[DFT-PBEsol] K2TlVSe4 (space group I-42m) (remark: without LO-TO splitting): top zone-centre optical mode = 372 cm^-1
[DFT-PBEsol] cubic Nb48Te15Br (space group #200): DOS within ~0.4 eV of EF = 0.537 states/eV per atom
[DFT-PBEsol] tetragonal DyNi2Ge2 (space group #139): DOS within ~0.2 eV of EF = 1.726 states/eV per atom, spin polarisation in the vicinity of the Fermi level = -61.67 %, largest single-site spin moment (m_max) = 4.739 μ_B
[HISS] MgIn4Ga4 (space group I4/mmm), neutral H interstitial, 27-atom cell: DOS within ~0.4 eV of EF = 0.340 states/eV per atom
[HSE03] monoclinic Ca4Rh4SnSi2GeN4 (space group #6): theoretical energy gap = 0.00 eV
[r2SCAN+D3(BJ)] hexagonal close-packed Ba, neutral Ne interstitial, periodic cell with 36 atoms: DOS within ~0.4 eV of EF = 1.710 states/eV per atom
[DFT-PBEsol] Sc2Zn2O5 (space group P-3m1), neutral Zn vacancy, 36-atom cell: cell spin magnetic moment = 2 μ_B, largest single-site spin moment (m_max) = 0.212 μ_B
[DFT-r2SCAN] L10 PdCd, neutral vacant Pd site, periodic cell with 32 atoms: DOS within ~0.4 eV of EF = 0.289 states/eV per atom
[r2SCAN+rVV10] orthorhombic Sc7Ge2Te2 (space group #44), (0 1 0) surface, thickness t = 13.7 Å: specific surface energy = 1.64 J/m^2
[mTASK] trigonal BaAlSnH (space group #156): directionally averaged hole effective mass (harmonic mean) = 0.189 m₀
[r2SCAN+SOC] hexagonal Ti3Mo3Ge2Si (space group #189), (10-10) surface, thickness t = 6.0 Å: electron work function = 4.17 eV
[PET-MAD-S 1.6 (machine-learned potential)] Zn8N4HF3 (space group C222): volume = 10.8 A^3/atom